Simulation summary

HSE06 hybrid DFT predicts that Nb incorporated on the Zr sublattice (NbZr) in tetragonal ZrO$_{2}$ has a shortest Nb–O bond length, q = +1 of 1.91 Å, an off-center displacement of Nb (charge state +1) of 0.00 Å, a shortest Nb–O bond length, q = 0 of 2.01 Å, an off-center displacement of Nb (charge state 0) of 0.00 Å, a shortest Nb–O bond length, q = -1 of 2.14 Å and an off-center displacement of Nb (charge state -1) of 0.00 Å. DD-RSH-CAM predicts that Nb incorporated on the Mg sublattice (NbMg) in MgO has a shortest Nb–O bond length, q = +3 of 1.97 Å, an off-center displacement of Nb (charge state +3) of 0.00 Å, a shortest Nb–O bond length, q = +2 of 1.99 Å, an off-center displacement of Nb (charge state +2) of 0.00 Å, a shortest Nb–O bond length, q = +1 of 2.11 Å and an off-center displacement of Nb (charge state +1) of 0.01 Å. r2SCAN meta-GGA predicts that Nb incorporated on the W sublattice (NbW) in WO$_{3}$ (space group P2$_{1}$/c) (remark: this charge state isn't settled) has a shortest Nb–O bond length, q = +2 of 1.83 Å, an off-center displacement of Nb (charge state +2) of 0.50 Å, a shortest Nb–O bond length, q = -1 of 1.81 Å and an off-center displacement of Nb (charge state -1) of 0.05 Å. HSE06 hybrid DFT gives Nb incorporated on the Ti sublattice (NbTi) in cubic SrTiO$_{3}$ a shortest Nb–O bond length, q = +1 of 1.96 Å and an off-center displacement of Nb (charge state +1) of 0.00 Å.